Simulation summary

## SrNdAlGeO₆ (R3, rhombohedral), (02-21) slab
r²SCAN results
specific surface energy: 1.4 J m-2

## W₃TeSe₅ (Cm, monoclinic)
r²SCAN+rVV10 results
theoretical density: 9.14 g/cm^3
energy relative to competing phases: 18 meV atom⁻¹
E_coh per atom: 5.09 eV per atom

## PbNi₆O₇ (P4/nmm, tetragonal)
r²SCAN+U results
theoretical density: 7.37 g/cm^3
energy relative to competing phases: 29 meV atom⁻¹

## HfFeCo₂ (Fm-3m, cubic)
a learned potential, on a structure that the potential relaxed and DFT didn't results
volume after relaxation with a machine-learning interatomic potential instead of DFT: 13.59 A^3/atom
E_f (MLIP energy and geometry, not DFT-relaxed): -0.188 eV per atom
energy relative to competing phases from a machine-learning potential, on a geometry optimized with the potential but not with DFT: 93 meV atom⁻¹

## NiCuC (P-3m1, trigonal)
r²SCAN results
K0: 206 GPa

## Na₂GaF₅ (Cmcm, orthorhombic)
r²SCAN results
volume: 14 A^3/atom

## InTe₃ (Cmcm, orthorhombic)
r²SCAN+rVV10 results
volume: 31 A^3/atom

## BiAsO₅ (Cc, monoclinic)
r²SCAN+rVV10 results
theoretical density: 7.10 g/cm^3
E_coh per atom: 3.75 eV per atom

## Ti2Cu2GeSi (Pmn21)
r²SCAN results
theoretical density: 6.41 g/cm^3
energy relative to competing phases: 11 meV atom⁻¹
E_coh per atom: 4.80 eV per atom
DOS at the Fermi level: 0.57 per eV per atom

## LuBiSc2(BO3)4 (P1)
derived from HSE06, and from the study of self-trapping (r²SCAN, with the carrier's self-interaction removed), with any spin-orbit correction results
calculated Eg (incl. any SOC shift) − small electron polaron level depth: 1.94 eV

## HgZnSn2P4 (I-42m), (103) surface
r²SCAN results
specific surface energy: 0.7 J m-2

## uranyl selenite (P2₁/m, monoclinic), (100) slab
r²SCAN+rVV10 results
VBM depth below vacuum: 7.3 eV